The reaction O-H* + SiMe3(NEt2) → O-SiMe3* + HNEt2 (first ligand exchange) on amorphous SiO2 with a surface OH concentration of 4.1 per nm² (1.45 nm² supercell) was studied in rev-vdW-DF2//r2SCAN+rVV10 (remark: not checked against measurements; one patch of a glass that a learned potential made; the reference surface relaxed to a lower form), where its adsorption energy before reaction (negative if bound) equals -0.97 eV, its reaction energy (from the separated reactants to the separated products) equals -0.95 eV, its reaction energy (from the separated reactants to the separated products, at the best site found) equals -1.00 eV, its reaction energy (from the separated reactants to the adsorbed products, before desorption) equals -1.46 eV and its desorption energy of the gaseous product equals 0.51 eV.
The etch step (*Ge)2(*SiF)SiF + HF(g) → (*Ge)2SiF2 + *SiHF (HF breaking the Si-Si dimer bond; Ge in place of two of the site's Si neighbours) on silicon (100)-(2×1) with a single fluorine on each dimer atom (1.18 nm² supercell) was studied in ωB97M-V//r2SCAN+rVV10 (remark: not checked against measurements), where its adsorption energy before reaction (negative if bound) equals -0.32 eV and its reaction energy (from the separated reactants to the product) equals -1.74 eV.
Within rev-vdW-DF2//r2SCAN+rVV10, the reaction PH3(g) → PH2* + H* (dissociative adsorption; PH2 goes to the Ga atom and H to the P atom) at two bonded surface atoms (bare Ga and bare P) on GaP(110) (clean surface) (cell area 1.25 nm²) (remark: not checked against measurements) is found to have an adsorption energy before reaction (negative if bound) of -0.77 eV and a reaction energy (from the separated reactants to the product) of -0.76 eV.
The reaction H2(g) + Cl* → H* + HCl(g) (exchange with a surface group; the two bonds swap partners) at a surface Si atom on chlorine-terminated Si(001)-2×1 surface with one carbon atom just beneath the reaction site (2.36 nm² supercell) was studied in rev-vdW-DF2//r2SCAN+rVV10 (remark: not checked against measurements), where its adsorption energy before reaction (negative if bound) equals -0.04 eV, its reaction energy (from the separated reactants to the separated products) equals 0.72 eV, its reaction energy (from the separated reactants to the adsorbed products, before desorption) equals 0.57 eV and its desorption energy of the gaseous product equals 0.15 eV.
Within rev-vdW-DF2//r2SCAN+rVV10, the reaction H(g) + Cl* → HCl(g) (abstraction by a radical) at a surface Ge atom next to Si on chlorine-passivated silicon (001) surface with 2×1 periodicity (2.36 nm² supercell) (remark: not checked against measurements) is found to have an adsorption energy before reaction (negative if bound) of -0.07 eV, a reaction energy (from the separated reactants to the separated products) of -1.03 eV, a reaction energy (from the separated reactants to the adsorbed products, before desorption) of -1.16 eV and a desorption energy of the gaseous product of 0.13 eV.
The reaction AsH3(g) → AsH2* + H* (dissociative adsorption) at the two atoms of one dimer (bare Ge and bare Ge) on biaxially strained (−1.5%) clean Ge(001)-(2×1) (2.48 nm² supercell) was studied in RPBE//r2SCAN+rVV10 (remark: not checked against measurements), where its adsorption energy before reaction (negative if bound) equals -0.18 eV and its reaction energy (from the separated reactants to the product) equals -0.97 eV.
Within ωB97M-V//r2SCAN+rVV10, the etch step CH2F2(g) → CH2F (on 1 Hf and 1 O) + F (on 1 Hf) (CH2F2 breaking its C-F bond) on bare monoclinic HfO2(-111) (1.31 nm² cell) (remark: not checked against measurements) is found to have an adsorption energy before reaction (negative if bound) of -0.88 eV and a reaction energy (from the separated reactants to the product) of -2.31 eV.
The ligand transfer F* + GeCl4 → Cl* + GeFCl3, which hands Cl to a top Al atom (originally bonded to 5 F) on (01-12) surface of α-AlF3 at its pentacoordinate site (1.92 nm² supercell) was studied in HSE06-D3(BJ)//r2SCAN+rVV10 (remark: not checked against measurements), where its adsorption energy before reaction (negative if bound) equals -0.66 eV and its reaction energy (from the separated reactants to the adsorbed products, before desorption) equals -0.28 eV.
Within r2SCAN+rVV10, the etch step *Ga + *AsH2 + HCl(g) → *Ga-Cl + AsH3(g) (HCl turning AsH2 into AsH3; once the site has reacted with 1 HCl) on GaAs(110), with one OH on each top Ga and one H on each top As (1.35 nm² supercell) (remark: not checked against measurements; other bonds change too; the surface is metastable, as it has a lower form) is found to have an adsorption energy before reaction (negative if bound) of -0.56 eV and a reaction energy (from the separated reactants to the separated products, at the best site found) of -0.38 eV.